Computed values

Crystal & Symmetry & System & Method & Result \\
\hline
Ir1 Sc4 Zn3 & P4/mmm, #123 & neutral vacancy on the zinc sublattice (site 1 of 3), 32-atom host supercell & HSE12 & density of states N(E) averaged over approximately EF ± 0.4 eV 0.429 states/eV per atom \\
IrNi7 & Fm-3m & In substituting for Ir, 1 in 4 & DFT-r2SCAN & density of states N(E) averaged over approximately EF ± 0.4 eV 1.093 states/eV per atom; spin polarization near the Fermi level -67.48 %; largest local spin magnetic moment μ_spin 0.934 μB \\
Cu2PdSn & Pmn21 & - & DFT-HSE06 & density of states N(E) averaged over approximately EF ± 0.4 eV 0.277 states/eV per atom \\
Te8 Ti1 W1 Zr2 & C2/m, #12 & - & M11-L & density of states N(E) averaged over approximately EF ± 0.4 eV 0.582 states/eV per atom \\
Au1 Ga2 Se4 & P-42m, #111 & - & r2SCAN+SOC & density of states N(E) averaged over approximately EF ± 0.4 eV 0.447 states/eV per atom \\
C8 Nb1 Ta3 Ti4 & P-1, #2 & sulfur replacing carbon (site 4 of 4), substitution level 1/16 & HISS & density of states N(E) averaged over approximately EF ± 0.4 eV 0.244 states/eV per atom \\
Al1 Fe3 & Fm-3m, #225 & germanium replacing aluminum, substitution level 1/8 & DFT-PBEsol & density of states N(E) averaged over approximately EF ± 0.4 eV 1.008 states/eV per atom; spin polarization near the Fermi level -17.84 %; largest local spin magnetic moment μ_spin 2.387 μB \\
Zr2TiSnTe8 & P2/m & As substituting for Te (next to 1 Sn, 1 Ti and 1 Zr), 1 in 16 & HSE06+D3(BJ) & density of states N(E) averaged over approximately EF ± 0.4 eV 0.322 states/eV per atom \\